- SiGe cluster model Ge(SiH3)F2-H undergoing Ge-H oxidation by aqueous HO2⁻, 3 additional explicit water molecules, 1 M etchant, stepwise oxidation: r2SCAN-D4/SMD//B3LYP-D4 (remark: this method missed its lab check; the change with temperature is unreliable; ωB97M-V's barriers for Ge and SiGe are far above those from measured etch rates) log10 of the Eyring rate per bond in s⁻¹ (80 °C, 1 mol/L of etchant) 2.1
- water-induced Si–Ge bond scission in aqueous SiHF2-GeH3 (a molecular model of SiGe), in neat water with 3 additional explicit waters, associative route: LC-ωPBE-D3(BJ)/SMD//B3LYP-D4 (remark: this method missed its lab check; the change with temperature is unreliable; ωB97M-V's barriers for Ge and SiGe are far above those from measured etch rates) log10 of the Eyring rate per bond in s⁻¹ (80 °C, in pure water) -0.4, log10 of the Eyring rate per bond in s⁻¹ (160 °C, in pure water) 0.7
- the aqueous cleavage of the Si-O bond of Si(OSiH3)2(OH)-OSiH3 (a cluster model of SiO2) by H3PO4, 3 further explicit waters, etchant at 1 mol/L, associative path: PBE0-D3(BJ)/SMD//B3LYP-D4 (remark: this method missed its lab check; the change with temperature is unreliable) log10 of the Eyring rate per bond in s⁻¹ (80 °C, 1 mol/L of etchant) -0.2, log10 of the Eyring rate per bond in s⁻¹ (160 °C, 1 mol/L of etchant) 0.1
- aqueous Si-Si bond oxidation reaction Si(SiH3)F2-SiH3 + H2O2 (cluster model of silicon), 3 additional explicit water molecules, 1 M etchant, stepwise oxidation: r2SCAN-D4/SMD//B3LYP-D4 (remark: this method missed its lab check; the change with temperature is unreliable) log10 of the Eyring rate per bond in s⁻¹ (80 °C, 1 mol/L of etchant) 7.4
- H3PO4 attack on SiH3–NHSiH3 (molecular model of hydrogen-rich SiN_x or polysilazane) in water with cleavage of the Si–N bond, microsolvated by 3 additional H2O, c(etchant) = 1 mol/L, direct path without an adduct: LC-ωPBE-D3(BJ)/SMD//B3LYP-D4 (remark: this method missed its lab check; the change with temperature is unreliable; ωB97M-V's Si-N barriers are far below those from measured etch rates) log10 of the Eyring rate per bond in s⁻¹ (80 °C, 1 mol/L of etchant) 3.3, log10 of the Eyring rate per bond in s⁻¹ (160 °C, 1 mol/L of etchant) 3.2
- Si–O bond cleavage in Si(OH)F2-OSi(OH)3 (SiO2 cluster model) by HF2⁻ and NH4⁺ in aqueous solution, explicit solvation by 3 extra waters, 1 molar etchant in preassociated form, associative channel: LC-ωPBE-D3(BJ)/SMD//B3LYP-D4 (remark: this method missed its lab check; the change with temperature is unreliable) log10 of the Eyring rate per bond in s⁻¹ (80 °C, 1 mol/L of preassociated etchant) 6.0
- oxidative attack of H2O2 in water on the Si–Si bond of SiHF-Si at a (100)-type edge of the hydrogen-terminated Si10 cage model of silicon, 3 additional explicit water molecules, 1 M etchant, stepwise oxidation: LC-ωPBE-D3(BJ)/SMD//B3LYP-D4 (remark: this method missed its lab check; the change with temperature is unreliable) log10 of the Eyring rate per bond in s⁻¹ (80 °C, 1 mol/L of etchant) -4.9
- solution-phase oxidation by HO2⁻ of the Ge–Sn linkage in GeH2(OH)–SnH3 (a cluster mimicking GeSn, with water as solvent), single-step oxidation in 1 M etchant, 3 extra water molecules treated explicitly: ωB97M-V/C-PCM//B3LYP-D4 (remark: this method missed its lab check; the change with temperature is unreliable) log10 of the Eyring rate per bond in s⁻¹ (80 °C, 1 mol/L of etchant) 4.4
- Si-Si bond cleavage in SiH2(OH)-SiF3 (a cluster model of silicon) by OH⁻ in aqueous solution, microsolvated by 3 extra waters, 1 mol/L etchant, associative route: r2SCAN-D4/SMD//B3LYP-D4 (remark: this method missed its lab check; the change with temperature is unreliable) log10 of the Eyring rate per bond in s⁻¹ (80 °C, 1 mol/L of etchant) 5.8
- hydrolytic scission of the Si–O bond of Si(OSiH3)2(CH3)–OSiH3, a molecular model of low-k organosilicate glass, promoted by ethylenediamine (EDA) in water, microsolvated by 3 extra waters, 1 mol/L etchant, associative route: ωB97M-V/C-PCM//B3LYP-D4 (remark: this method missed its lab check; the change with temperature is unreliable) log10 of the Eyring rate per bond in s⁻¹ (80 °C, 1 mol/L of etchant) 2.1
- aqueous cleavage of the Al-O bond of Al(OH)2(H2O)-OSi(OH)3 (a cluster model of a silicate of Al) by acid hydrolysis with H3O⁺, 3 extra explicit H2O, [etchant] = 1 M, hydrolysis pathway: PBE0-D3(BJ)/SMD//B3LYP-D4 (remark: this method missed its lab check; the change with temperature is unreliable; the metal has fewer neighbors than in many solids, so may react far more easily than its film; the metal may hold too few waters; ωB97M-V's barriers on metals are below measured ones; forms with a further bridge, which can be much lower, were left out) log10 of the Eyring rate per bond in s⁻¹ (80 °C, 1 mol/L of etchant) 7.7, log10 of the Eyring rate per bond in s⁻¹ (160 °C, 1 mol/L of etchant) 7.2
- OH⁻ attack on a Sn(OH)3-OSn(OH)3 cluster representing SnO2 with Sn–O bond rupture in aqueous medium, no further explicit waters, etchant at 1 mol/L, hydrolysis: r2SCAN-D4/SMD//B3LYP-D4 (remark: this method missed its lab check; the change with temperature is unreliable; the metal has fewer neighbors than in many solids, so may react far more easily than its film; the metal may hold too few waters; with so few waters the separated reactants lie too high, so the etchant seems too reactive; ωB97M-V's barriers on metals are below measured ones; forms with a further bridge, which can be much lower, were left out) log10 of the Eyring rate per bond in s⁻¹ (80 °C, 1 mol/L of etchant) -1.5
- aqueous hydrolysis of the silicon model compound SiF3-SiH3 at the Si-Si bond, in neat water with 3 additional explicit waters, associative route: DLPNO-CCSD(T)/CBS//B3LYP-D4 plus ωB97M-V/SMD solvation (remark: this method missed its lab check; the change with temperature is unreliable) log10 of the Eyring rate per bond in s⁻¹ (80 °C, in pure water) -5.5, log10 of the Eyring rate per bond in s⁻¹ (160 °C, in pure water) -3.6
- the aqueous cleavage of the Si-N bond of Si(NH2)2F-NHSiH3 (a cluster model of silicon nitride) by HF2⁻, no further explicit waters, etchant at 1 mol/L, associative path: LC-ωPBE-D3(BJ)/SMD//B3LYP-D4 (remark: this method missed its lab check; the change with temperature is unreliable; probably overstates the barrier, as another protonated group would leave first; with so few waters the separated reactants lie too high, so the etchant seems too reactive; ωB97M-V's Si-N barriers are far below those from measured etch rates) log10 of the Eyring rate per bond in s⁻¹ (80 °C, 1 mol/L of etchant) 4.2
- aqueous Si–O bond cleavage by H2O, assisted by H2SO4, in the low-k organosilicate model cluster Si(OSiH3)2(CH3)-OSiH3, explicit solvation by 3 extra waters, 1 molar etchant in preassociated form, associative channel: ωB97M-V/C-PCM//B3LYP-D4 (remark: this method missed its lab check; the change with temperature is unreliable) log10 of the Eyring rate per bond in s⁻¹ (80 °C, 1 mol/L of preassociated etchant) -1.1, log10 of the Eyring rate per bond in s⁻¹ (160 °C, 1 mol/L of preassociated etchant) -0.4
- the aqueous cleavage of the Si-Si bond of SiH(GeH3)(SiH3)-SiH3 (a cluster model of SiGe) by OH⁻, 3 further explicit waters, etchant at 1 mol/L, associative path: PBE0-D3(BJ)/SMD//B3LYP-D4 (remark: this method missed its lab check; the change with temperature is unreliable) log10 of the Eyring rate per bond in s⁻¹ (80 °C, 1 mol/L of etchant) 1.5
- water-induced Ge–Si bond scission in aqueous Ge(SiH3)2F-SiH3 (a molecular model of SiGe), in neat water with 3 additional explicit waters, associative route: LC-ωPBE-D3(BJ)/SMD//B3LYP-D4 (remark: this method missed its lab check; the change with temperature is unreliable; ωB97M-V's barriers for Ge and SiGe are far above those from measured etch rates) log10 of the Eyring rate per bond in s⁻¹ (80 °C, in pure water) -14.0, log10 of the Eyring rate per bond in s⁻¹ (160 °C, in pure water) -10.5
- the aqueous cleavage of the Si-C bond of Si(OH)2F-CH3 (a cluster model of a low-k organosilicate) by F⁻, 3 further explicit waters, etchant at 1 mol/L, associative path: DLPNO-CCSD(T)/CBS//B3LYP-D4 plus ωB97M-V/SMD solvation (remark: this method missed its lab check; the change with temperature is unreliable) log10 of the Eyring rate per bond in s⁻¹ (80 °C, 1 mol/L of etchant) -15.1
- Si–Cl bond scission by OH⁻(aq) in the SiH2(SiH3)–Cl cluster representing a halogen-etched Si surface, microsolvated by 3 additional H2O, c(etchant) = 1 mol/L, direct path without an adduct: DLPNO-CCSD(T)/CBS//B3LYP-D4 plus ωB97M-V/SMD solvation (remark: this method missed its lab check; the change with temperature is unreliable; rough, as its top isn't a saddle) log10 of the Eyring rate per bond in s⁻¹ (80 °C, 1 mol/L of etchant) 6.9
- the aqueous cleavage of the Si-O bond of Si((CH2)3NH2)(OH)2-OSiH3 (a cluster model of a low-k film or a silane's monolayer) by HF, 3 further explicit waters, etchant at 1 mol/L, associative path: r2SCAN-D4/SMD//B3LYP-D4 (remark: this method missed its lab check; the change with temperature is unreliable) log10 of the Eyring rate per bond in s⁻¹ (80 °C, 1 mol/L of etchant) 4.6
- aqueous cleavage of the Si-As bond of SiH2(OH)-AsH2 (a cluster model of arsenic-doped silicon) by OH⁻, microsolvated by 3 extra waters, 1 mol/L etchant, associative route: r2SCAN-D4/SMD//B3LYP-D4 (remark: this method missed its lab check; the change with temperature is unreliable) log10 of the Eyring rate per bond in s⁻¹ (80 °C, 1 mol/L of etchant) 4.7
- reaction in which peracetic acid oxidizes the Si–Ge bond of the SiGe model cluster Si(GeH3)2(OH)–GeH3 in water, 3 additional explicit water molecules, 1 M etchant, stepwise oxidation: ωB97M-V/C-PCM//B3LYP-D4 (remark: this method missed its lab check; the change with temperature is unreliable; ωB97M-V's barriers for Ge and SiGe are far above those from measured etch rates) log10 of the Eyring rate per bond in s⁻¹ (80 °C, 1 mol/L of etchant) -2.7
- F⁻-mediated splitting of SiHF2-GeH3 (SiGe model cluster) at its Si–Ge bond under aqueous conditions, microsolvated by 3 extra waters, 1 mol/L etchant, associative route: PBE0-D3(BJ)/SMD//B3LYP-D4 (remark: this method missed its lab check; the change with temperature is unreliable; ωB97M-V's barriers for Ge and SiGe are far above those from measured etch rates) log10 of the Eyring rate per bond in s⁻¹ (80 °C, 1 mol/L of etchant) 4.7
- the aqueous cleavage of the Si-Si bond of SiH-Si at a corner of a ten-atom cage cut from silicon and capped with H, as on a (111) face (a cluster model of silicon) by HF2⁻, 3 further explicit waters, etchant at 1 mol/L, associative path: LC-ωPBE-D3(BJ)/SMD//B3LYP-D4 (remark: this method missed its lab check; the change with temperature is unreliable; a lower path may exist) log10 of the Eyring rate per bond in s⁻¹ (80 °C, 1 mol/L of etchant) -8.9
- the aqueous cleavage of the Si-N bond of Si(OH)3-NHSiH3 (a cluster model of silicon nitride) by water (helped by NH4⁺), 3 further explicit waters, etchant at 1 mol/L, associative path: r2SCAN-D4/SMD//B3LYP-D4 (remark: this method missed its lab check; the change with temperature is unreliable; ωB97M-V's Si-N barriers are far below those from measured etch rates) log10 of the Eyring rate per bond in s⁻¹ (80 °C, 1 mol/L of etchant) 2.7
- cleavage of the In–O bond by NH3 in water for the In(OH)2(H2O)-OIn(OH)2(H2O) cluster model of In2O3, 3 additional explicit waters, etchant concentration 1 mol/L, via initial coordination of the entering group to the metal: PBE0-D3(BJ)/SMD//B3LYP-D4 (remark: this method missed its lab check; the change with temperature is unreliable; the metal has fewer neighbors than in many solids, so may react far more easily than its film; the metal may hold too few waters; ωB97M-V's barriers on metals are below measured ones; forms with a further bridge, which can be much lower, were left out) log10 of the Eyring rate per bond in s⁻¹ (80 °C, 1 mol/L of etchant) 7.3
- NH3-promoted aqueous-phase hydrolysis of the Si-O linkage in the Si(OH)2F-OSiH3 cluster representing SiO2, microsolvated by 3 extra waters, 1 mol/L etchant, associative route: r2SCAN-D4/SMD//B3LYP-D4 (remark: this method missed its lab check; the change with temperature is unreliable) log10 of the Eyring rate per bond in s⁻¹ (80 °C, 1 mol/L of etchant) 6.1
- cleavage of the Si–O bond in Si(CH3)3-OSiH3, a molecular model of low-k organosilicate glass, by aqueous HF + H3O⁺, 3 extra explicit H2O, [preassociated etchant] = 1 M, direct route, no adduct: PBE0-D3(BJ)/SMD//B3LYP-D4 (remark: this method missed its lab check; the change with temperature is unreliable) log10 of the Eyring rate per bond in s⁻¹ (80 °C, 1 mol/L of preassociated etchant) -1.4
- cleavage of the Si–Ge bond by HF in water for the Si(SiH3)2(OH)-GeH3 cluster model of SiGe, microsolvated by 3 extra waters, 1 mol/L etchant, associative route: r2SCAN-D4/SMD//B3LYP-D4 (remark: this method missed its lab check; the change with temperature is unreliable; ωB97M-V's barriers for Ge and SiGe are far above those from measured etch rates) log10 of the Eyring rate per bond in s⁻¹ (80 °C, 1 mol/L of etchant) 0.4
- cleavage of the Si–C bond in SiF3-CH3, a molecular model of low-k organosilicate glass, by the HF2⁻ ion in water, microsolvated by 6 extra waters, 1 mol/L etchant, associative route: LC-ωPBE-D3(BJ)/SMD//B3LYP-D4 (remark: this method missed its lab check; the change with temperature is unreliable) log10 of the Eyring rate per bond in s⁻¹ (80 °C, 1 mol/L of etchant) -5.8
- aqueous cleavage of the Si-O bond of Si(OH)3-OAl(OH)3⁻ (a cluster model of a silicate of Al) by HF with H3O⁺, explicit solvation by 3 extra waters, 1 molar etchant in preassociated form, associative channel: LC-ωPBE-D3(BJ)/SMD//B3LYP-D4 (remark: this method missed its lab check; the change with temperature is unreliable; the metal has fewer neighbors than in many solids, so may react far more easily than its film; the metal may hold too few waters; forms with a further bridge, which can be much lower, were left out) log10 of the Eyring rate per bond in s⁻¹ (80 °C, 1 mol/L of preassociated etchant) 4.3
- the aqueous cleavage of the Si-O bond of SiF2-O in the ring SiF2O(SiH2O)3 (a cluster model of SiO2) by water (helped by H3PO4), 3 further explicit waters, etchant at 1 mol/L, associative path: ωB97M-V/C-PCM//B3LYP-D4 (remark: this method missed its lab check; the change with temperature is unreliable) log10 of the Eyring rate per bond in s⁻¹ (80 °C, 1 mol/L of etchant) 2.6, log10 of the Eyring rate per bond in s⁻¹ (160 °C, 1 mol/L of etchant) 2.3